Calculated properties

gaseous Zn4(OCH2tBu)4(Et)4 in the saturated vapor over solid Zn4(OCH2tBu)4(Et)4, P42/n phase, molecular solid, 2 formula units in each primitive cell; rev-vdW-DF2 (remark: this method missed its lab check on differences between like compounds; melting and decomposition are ignored; this method overstates metal-organics' vapor pressures, on average over tenfold; a very soft mode may overstate the entropy and pressure; this functional's sublimation energies depend on the pseudopotentials); gas-phase mole fraction at the 1 Torr saturation temperature 0.0069
gaseous TaBr5 in the saturated vapor over solid Ta2Br10, molecular crystal, space group C2/m, 3 formula units per primitive cell; PBE0-D4//rev-vdW-DF2 (remark: the same calculation in rev-vdW-DF2 missed its lab check on differences between like compounds; melting and decomposition are ignored); gas-phase mole fraction at the 1 Torr saturation temperature 1
gaseous Zr2(C6H18N4Si)2(NMe2)4 in the saturated vapor over solid Zr2(C6H18N4Si)2(NMe2)4 (C6H18N4Si has SMILES CN(C)[Si]([N-2])(N(C)C)N(C)C), molecular crystal, space group C2/c, 2 formula units per primitive cell; r2SCAN-D4//rev-vdW-DF2 (remark: the same calculation in rev-vdW-DF2 missed its lab check on differences between like compounds; melting and decomposition are ignored; this method overstates metal-organics' vapor pressures, on average over tenfold); gas-phase mole fraction at the 1 Torr saturation temperature 1
gaseous In2(C2H7N2)2(Me)4 in the saturated vapor over solid In2(C2H7N2)2(Me)4 (C2H7N2 has SMILES CN(C)[NH-]), molecular crystal, space group P-1, 1 formula unit per primitive cell, hypothetical packing copied from the Ga analogue; r2SCAN+rVV10//rev-vdW-DF2 (remark: the same calculation in rev-vdW-DF2 missed its lab check on differences between like compounds; melting and decomposition are ignored; the real compound may be bridged, and far less volatile); gas-phase mole fraction at the 1 Torr saturation temperature 1
gaseous GaC3Cl2H9OSi in the saturated vapor over solid Ga2(OSiMe3)2Cl4, molecular solid, P21/c, 2 f.u. per primitive cell, assumed isostructural with the aluminum analogue; rev-vdW-DF2 (remark: this method missed its lab check on differences between like compounds; melting and decomposition are ignored; this method overstates metal-organics' vapor pressures, on average over tenfold; this functional's sublimation energies depend on the pseudopotentials); gas-phase mole fraction at the 1 Torr saturation temperature 2.1e-09
gaseous HfCl4 in the saturated vapor over solid HfCl4, chain structure, P2/c, Z = 2 (primitive cell); rev-vdW-DF2 (remark: this method missed its lab check on differences between like compounds; melting and decomposition are ignored; this functional's sublimation energies depend on the pseudopotentials); gas-phase mole fraction at the 1 Torr saturation temperature 1
gaseous GaAsC12H28 in the saturated vapor over solid Ga2(C8H18As)2(Et)4 (C8H18As has SMILES CC(C)(C)[As-]C(C)(C)C), molecular solid, P2/c, 2 f.u. per primitive cell, assumed isostructural with the indium analogue; r2SCAN-D4//rev-vdW-DF2 (remark: the same calculation in rev-vdW-DF2 missed its lab check on differences between like compounds; melting and decomposition are ignored; this method overstates metal-organics' vapor pressures, on average over tenfold); gas-phase mole fraction at the 1 Torr saturation temperature 0.015